formula & symmetry & theory & result \\
\hline
Ti2Nb2Mo3 & C2/m & DFT (r2SCAN) & resistivity × MFP, worst axis 11.2 ×10⁻¹⁶ Ω m² \\
tetragonal GaHf$_4$Ru$_5$ & P4/mmm, no. 123 & DFT (r2SCAN) & wavelength at the reflectance minimum 460 nm; reflectivity at the bottom of the spectral dip 47 % \\
cubic CaF$_6$Ge & Fm$\bar{3}$m, no. 225 & DFT (r2SCAN) & enthalpy of formation -3.29 eV/atom \\
orthorhombic Ag$_3$Ba$_3$Ca$_2$ & Cmcm, no. 63 & DFT (r2SCAN) & bulk elastic modulus 20 GPa \\